Simulation summary

Rh5Sc2P2 (P4/mmm), neutral native Sc interstitial, 36-atom supercell, elemental reference states; r²SCAN+SOC (remark: doubtful: it includes the strain energy of another functional's geometry); E_form 3.6 eV
Sr2Pb (Pnma), (001) surface, 10.1 Å film; HSE06; valence band maximum below the vacuum level 2.7 eV
AlB5N6 (P3m1), Si incorporated on the B sublattice (site 3 of 5), with 5% silicon; LC-ωPBE; computed HOMO-LUMO energy gap ΔEHL 6.328 eV; M_tot per cell 1 μB; highest spin moment of any atom 0.101 μB
CuNiLaSi2, thin (100)-oriented layer, ca. 8 Å thick, in the ordered crystal's own setting, outermost Cu sites occupied by Zn; SOGGA; WF 4.0 eV